Simulation summary

According to PBEsol, a (111) film of Cu (~10 Å thick, outermost Cu replaced by Ag) has a density of states within about 0.2 eV of the Fermi level of 0.290 states/eV per atom.

At the PBEsol level, the (100) surface of AlB2N3 (I-4m2) (4.1 Å film) shows an electron affinity of 5.27 eV.

At the PBE level, a neutral Se vacancy (5-fold site) in Nb2Se3 (P-1) (30-atom cell) shows a mean outward shift of the defect site's first shell of neighbours of 0.099 Å and a largest shift of a host atom of 0.191 Å.

According to PW91, Nb substituting for W in WTeO6 (R-3) (under +1% of biaxial strain in the (0001) plane (on the ordered crystal's own axes), 1 in 4) (remark: doubtful: it includes the strain energy of another functional's geometry) has a substitution energy of 0.22 eV.

At the r2SCAN level, monoclinic YSc2InGa2N6 (Cm, no. 8) shows a volume of 11.6 Å³ per atom.

At the LDA level, the (010) surface of TiMoPt2Ni2 (Cm) (4.1 Å film) shows a work function of 4.54 eV.

At the PBEsol level, the (100) surface of LaScSb (I4/mmm) (9.0 Å film) shows a mean distance to the nearest neighbour of 3.085 Å, a distance between the film's outermost nuclei of 7.064 Å and a shortest distance between two atoms of 2.987 Å.

According to PBE, rhombohedral ordered Ga0.25Al0.75P0.5Sb0.5 (R3m, no. 160) has a lattice constant a of 4.151 Å and a lattice constant c of 40.80 Å.

At the PBE+D3(BJ) level, In at the Sn position in a sheet of SnO (25% In substitution) shows a work function of 4.43 eV.

According to LDA, rhombohedral Ca2NI(11-20) (R-3m, no. 166) (thickness t = 7.5 Å) has an ionization potential of 3.63 eV.

At the PBE level, a neutral In antisite on the Ge site in rhombohedral ZnIn2GeO6 (R-3, no. 148) (40 atoms per supercell) (remark: doubtful) shows a net spin moment of the cell of 0.397 μB and a largest spin moment on one atom of 0.025 μB.

At the MACE-MPA-0 (machine-learned potential) level, a neutral missing Li atom in orthorhombic LiAg3O2 (Ibam, no. 72) (24-atom cell, chemical potentials of the pure elements) shows a defect formation energy of 2.98 eV.

At the PBEsol level, tetragonal ordered Mg0.5Hg0.5Se (P-4m2, no. 115) (remark: doubtful) shows a mean electronic relative permittivity of 8.652 and a long-wavelength refractive index (mean over directions) of 2.941.

At the r2SCAN level, the (010) surface of In4P2AsSb (Cm) (6.6 Å film) shows a calculated band gap of 0.76 eV.

At the PBE+D3(BJ) level, monoclinic MgZn5S3Te3 (Pm, no. 6) shows a calculated widest gap near the Fermi level of 0.799 eV and a calculated gap between filled and empty levels of 0.799 eV.

According to LDA, Pd at the Pt position in hexagonal Pt2Si3 (P6_3/mmc, no. 194) (substituted fraction x = 1/12) has a density of states within about 0.4 eV of the Fermi level of 0.297 states/eV per atom.